[r²SCAN] Ni2MnMgC in P4/mmm: V_zz at the Mg nucleus = 0.16 ×10²¹ V/m², Mg quadrupolar asymmetry parameter η_Q = 0.00, magnitude of C_Q(Mg) = 0.766 MHz, highest Mg NQR frequency = 0.230 MHz, V_zz at the Mn nucleus = -15.0 ×10²¹ V/m², Mn quadrupolar asymmetry parameter η_Q = 0.00
[r²SCAN] FeMnCrSi in F-43m: 3p orbital population per Si atom (occupied states) = 3.0, DOS-weighted average of E − E_F over occupied Si 3p states = -4.78 eV
[r²SCAN] Pt2Rh8Mn in C2/m: largest sphere-integrated spin magnetisation = 3.71 μB
[r²SCAN] BaAu2Al in P63/mmc: plasma frequency = 5.19 eV, √⟨v_F²⟩ = 8.18 ×10⁵ m/s, resistivity–mean free path product (ρλ) = 15.9 ×10⁻¹⁶ Ω m², ħω_p,min = 2.26 eV, plasma frequency along the direction where it is highest = 6.15 eV, best-axis ρλ = 11.7 ×10⁻¹⁶ Ω m²
[r²SCAN] AgNi3Y2Ge4 in P-4m2: atomic volume = 16.6 Å³ per atom
[r2SCAN shifted to the HSE06 gap + SOC] ScBiS3 in R3c: calculated onset–gap separation (E_onset − E_gap) = 0.04 eV, photon energy at which the direct absorption coefficient reaches 10 μm⁻¹ = 2.43 eV, α_dir(589 nm) = 3.7 per μm, η_max of an ideal 0.5 μm thick solar cell (direct transitions only) = 25.3 %
[r²SCAN] IrCr2B2 in Cmcm: magnetization M = 0.00 Bohr magnetons per atom
[r2SCAN+rVV10] AgSb4Se7 in P-3m1: CIE L* = 78, color coordinate a* = -2, colour coordinate b* = -3, CIELAB chroma C* = 4